Simulation summary

r²SCAN run on Ruddlesden-Popper Ca4Ti3O10, (001) surface, outermost layer O, subsurface Ca finished: surface energy = 0.92 J/m2
r2SCAN with HSE06 band edges run on Te2O5 in P21, N on O's site, site 2a at 0.03 0.65 0.1, in equilibrium with the phases into which the crystal would decompose finished: formation energy with Fermi level in mid gap = 4.70 eV
HSE06 run on HfSiO4 in I41/amd, F on O's site next to P on Si's site finished: binding energy (positive if they attract) (F_O(+1) + P_Si(+1) → F_O–P_Si(+2)) = -1.22 eV
r²SCAN run on CdZn4O5 in No. 119 finished: theoretical least direct gap = 0.72 eV
r²SCAN run on VB3 in C2/m, (111) surface, ending in B over B and V finished: surface energy = 2.59 J/m2
r²SCAN run on Hf2Pd2InSb in No. 122, (001) surface, outermost layer a half layer of Pd, subsurface Hf2InSb finished: surface energy = 1.72 J/m2
r²SCAN run on Nb3Al2C in P4132, (111) surface, ending in 3 Nb over 3 Al finished: work function = 3.87 eV
r2SCAN+U run on YV0.25Co0.75O3 in Pnma, random alloy finished: formation energy = -2.79 eV/atom